Computed values

Compound  System  Method  Remark  Result
SiO2 on Si(001) under 1.5% biaxial tension  Si dangling bond (backed by three Si, a model of the Pb1 centre) near the interface, depth in Si = 1.1 Å, relative to interface 1  hybrid DFT (HSE06)  one site in one model; this method failed its lab check  E$_{t}$ − E$_{v}$ (+1/0), Si 0.04 eV; E$_{C}$ − E$_{t}$ (+1/0, Si) 0.84 eV; ε(+1/0) − E$_{VBM}$, a-SiO$_{2}$ 3.55 eV; CTL (+1/0) depth below the a-SiO$_{2}$ CBM 3.92 eV
an O vacancy near the interface of HfO2/SiO2 on Si(001)  2.7 Å into the amorphous SiO2 from interface 2, the first interface of SiO2 with HfO2, at a site bonded to 2 Si  TASK  one site in one model; one charge is only metastable; not converged with the cell's size; the same calculation in HSE06 missed its lab check  E$_{t}$ − E$_{v}$ (+2/0), Si -0.29 eV